DFT results

InGaP₂ (indium gallium phosphide) (#156), -3% biaxial strain in the (0001) plane by GFN1-xTB (tight binding) -> strain energy per atom 20.14 meV atom⁻¹, mean in-plane stress σ∥ (positive = tensile) -4.605 GPa
SbInF6 (R-3), -1.5% biaxial strain in the (0001) plane by PBEsol -> strain energy per atom 1.043 meV atom⁻¹, mean in-plane stress σ∥ (positive = tensile) -0.112 GPa
Ag₂PdO₂ (silver palladium oxide) (#71), +1% biaxial strain in the (010) plane by r2SCAN -> strain energy per atom 1.015 meV atom⁻¹, mean in-plane stress σ∥ (positive = tensile) 1.378 GPa
Mn-Fe compound MnFe₆ (#12), +2% uniaxial strain along [010] by MEAM (force field) (remark: not the ground state) -> strain energy per atom 1.586 meV atom⁻¹, uniaxial tensile stress (negative in compression) 1.934 GPa
willemite-type zinc orthogermanate, -3% uniaxial strain along [0001], other dimensions held by r2SCAN+D3(BJ) -> strain energy per atom 8.599 meV atom⁻¹, uniaxial tensile stress (negative in compression) -7.047 GPa
NaSn₂As₂ (sodium tin arsenide) (#166), -0.75% uniaxial strain along [1-100] by PET-MAD-S 1.6 (machine-learned potential) -> strain energy per atom 0.362 meV atom⁻¹, uniaxial tensile stress (negative in compression) -0.579 GPa
SrPd₄O₈ (strontium palladium oxide) (#166), +1.5% biaxial strain in the (0001) plane by AM05 -> strain energy per atom 4.397 meV atom⁻¹, mean in-plane stress σ∥ (positive = tensile) 2.982 GPa
Rh-Pt compound RhPt₃ (#221), +2.4% biaxial strain in the (001) plane, other dimensions held by PET-OMat-S (machine-learned potential) -> strain energy per atom 25.82 meV atom⁻¹, mean in-plane stress σ∥ (positive = tensile) 10.67 GPa
Mn-Fe-Co-Ni compound MnFeCo₂Ni₄ (#25), -4.5% biaxial strain in the (001) plane by MEAM (force field) -> strain energy per atom 42.60 meV atom⁻¹, mean in-plane stress σ∥ (positive = tensile) -14.45 GPa
Lu₃CuO₆ (lutetium copper oxide) (#2), +3% uniaxial strain along [010], other dimensions held by MACE-MPA-0 (machine-learned potential) -> strain energy per atom 10.85 meV atom⁻¹, uniaxial tensile stress (negative in compression) 9.171 GPa
Cd₃Zn₅Se₄Te₄ (#160), -2.25% uniaxial strain along [0001] by PBEsol -> strain energy per atom 3.345 meV atom⁻¹, uniaxial tensile stress (negative in compression) -1.652 GPa
iron distannide (#140), -1.6% biaxial strain in the (001) plane by PET-OMat-S (machine-learned potential) -> strain energy per atom 5.582 meV atom⁻¹, mean in-plane stress σ∥ (positive = tensile) -3.021 GPa
AlB2-type chromium diboride, +3% biaxial strain in the (0001) plane by PET-OMat-S (machine-learned potential) -> strain energy per atom 22.71 meV atom⁻¹, mean in-plane stress σ∥ (positive = tensile) 15.70 GPa
In₃GaP₃Sb (#8), +3% uniaxial strain along [010], other dimensions held by r2SCAN -> strain energy per atom 7.535 meV atom⁻¹, uniaxial tensile stress (negative in compression) 3.015 GPa
Ba2LaTaO6 (C2/m), -0.5% uniaxial strain along [100] by PBEsol -> strain energy per atom 0.229 meV atom⁻¹, uniaxial tensile stress (negative in compression) -0.795 GPa
Ta₂Se₃ (tantalum selenide) (#11), +1.5% biaxial strain in the (100) plane, other dimensions held by PET-OMAD-S (machine-learned potential) -> strain energy per atom 5.430 meV atom⁻¹, mean in-plane stress σ∥ (positive = tensile) 2.849 GPa
B20 cobalt monogermanide (#198), -3.6% biaxial strain in the (001) plane by PBEsol -> strain energy per atom 32.64 meV atom⁻¹, mean in-plane stress σ∥ (positive = tensile) -12.48 GPa
InAlWO₆ (indium aluminum tungsten oxide) (#163), +2.4% biaxial strain in the (11-20) plane, other dimensions held by MACE-MPA-0+D3(BJ) (machine-learned potential) -> strain energy per atom 13.98 meV atom⁻¹, mean in-plane stress σ∥ (positive = tensile) 7.834 GPa
cubic antiperovskite Ca₃SnO, +0.75% uniaxial strain along [111] by MACE-MPA-0 (machine-learned potential) -> strain energy per atom 0.498 meV atom⁻¹, uniaxial tensile stress (negative in compression) 0.915 GPa
TiMoS₄ (titanium molybdenum sulfide) (#187), +1% biaxial strain in the (0001) plane by GFN1-xTB (tight binding) (remark: doubtful: it relaxed to a cell whose proportions differ from the given one's by over 8%) -> strain energy per atom 2.217 meV atom⁻¹, mean in-plane stress σ∥ (positive = tensile) 1.741 GPa
CdSn₅Te₆ (cadmium tin telluride) (#12), +2% biaxial strain in the (001) plane by PBEsol -> strain energy per atom 4.344 meV atom⁻¹, mean in-plane stress σ∥ (positive = tensile) 1.147 GPa
AuSbO2 (R-3m), -3% biaxial strain in the (0001) plane by r2SCAN -> strain energy per atom 10.99 meV atom⁻¹, mean in-plane stress σ∥ (positive = tensile) -3.245 GPa
Sr-Ag-Sn compound Sr₄Ag₃Sn (#25), +3% biaxial strain in the (001) plane by r2SCAN (remark: doubtful) -> strain energy per atom 8.803 meV atom⁻¹
In₄AlAsSb₄ (#160), -1% biaxial strain in the (0001) plane by PBEsol -> strain energy per atom 2.003 meV atom⁻¹, mean in-plane stress σ∥ (positive = tensile) -0.997 GPa
Cr8InGa (P4/m), +1.5% shear strain between [110] and [001] by PET-OMat-S (machine-learned potential) -> strain energy per atom 0.782 meV atom⁻¹, stress in shear 1.317 GPa
Cs2LiRhF6 (P-3m1), -1% uniaxial strain along [11-20] by r2SCAN -> strain energy per atom 0.369 meV atom⁻¹, uniaxial tensile stress (negative in compression) -0.426 GPa
SiSn (#164), +1% uniaxial strain along [11-20] by HSE06 -> strain energy per atom 0.954 meV atom⁻¹, uniaxial tensile stress (negative in compression) 1.141 GPa
CaZnAsI (#166), +5.4% shear strain between [1-100] and [0001] by MACE-MPA-0+D3(BJ) (machine-learned potential) -> strain energy per atom 1.670 meV atom⁻¹, stress in shear 0.253 GPa
RhCo4Ga5 (P4/mmm), -0.5% uniaxial strain along [001] by r2SCAN (remark: doubtful) -> strain energy per atom 0.101 meV atom⁻¹, uniaxial tensile stress (negative in compression) -0.372 GPa
β-tungsten monoboride (#63), +1.6% uniaxial strain along [010] by PET-OMat-S (machine-learned potential) -> strain energy per atom 2.419 meV atom⁻¹, uniaxial tensile stress (negative in compression) 4.521 GPa
barium metasilicate (#19), -3.6% biaxial strain in the (100) plane by CHGNet 0.3.0 (machine-learned potential) -> strain energy per atom 13.75 meV atom⁻¹, mean in-plane stress σ∥ (positive = tensile) -3.748 GPa
HfTi₃Se₈ (hafnium titanium selenide) (#12), +0.75% biaxial strain in the (001) plane by r2SCAN -> strain energy per atom 0.604 meV atom⁻¹, mean in-plane stress σ∥ (positive = tensile) 0.728 GPa